First-principles data

crystal & symmetry & case & method & remark & LTC at 300 K with the defect modelled solely by its mass difference ΔM [W m⁻¹ K⁻¹] \\
\hline
3C-SiC & F-43m & Ga on C's site, charge -1, no free-carrier scattering, 1e20 defects/cm³ & HSE06 (partly with r²SCAN force constants) + T-matrix and Boltzmann transport & the same calculation in r2SCAN missed its lab check on dopants that give free carriers; may not be converged in the phonon mesh & 251 \\